1. 6R-TaS$_{2}$, initial space group R3m, form 2: LDA (VWN) (remark: doubtful: it includes the strain energy of another functional's geometry) energy relative to the 2H phase 3.38 meV atom⁻¹